According to r2SCAN, quasi-harmonic to first order, tetragonal SmMg2Si2 [P4/mmm] has a mean linear thermal expansion coefficient at room temperature from r2SCAN of 12.7 ×10⁻⁶ K⁻¹, an average linear thermal expansion coefficient from 300 to 1000 K calculated with r2SCAN of 13.6 ×10⁻⁶ K⁻¹, a mode-averaged Grüneisen parameter at room temperature calculated with the r²SCAN functional of 1.49 and a (∂P/∂T)_V at room temperature (r2SCAN) of 2.72 MPa/K.
According to r2SCAN+rVV10, CsBi5Te8 [C2/m] has a calculated band gap E_g of 0.99 eV.
At the r2SCAN level, trigonal K3BiAs6Se12 [P-3] shows a formation enthalpy of -0.51 eV/atom.
At the r2SCAN+U, at the ground state's structure level, monoclinic K2TlGdI6 [C2] shows an estimated depth of the Ce³⁺ 5d level below the conduction band edge of 0.73 eV.
At the HSE06 level, monoclinic LaBi3Te6 [P21/m] shows a calculated band gap E_g of 1.13 eV.
At the r2SCAN level, orthorhombic zinc chromate(112) [Cmcm] shows a H2O adsorption energy at a metal or metalloid cation site of -0.82 eV, a CO adsorption energy at a metal or metalloid cation site of -0.27 eV and a ΔΔE_ads(CO − H2O) at a metal/metalloid ion site of 0.55 eV.
At the r2SCAN level, the (102) surface of Sc4Ir3Zn [I4/mmm] shows a vacuum work function of 3.40 eV.
At the r2SCAN (on a learned potential's structures, which DFT didn't relax again where its forces were small, with any size correction from that potential's own relaxations) level, zircon-type yttrium orthovanadate (ion: H, by: interstitial, directions: 1) shows a migration energy E_m of H_i along the easiest route of 0.425 eV.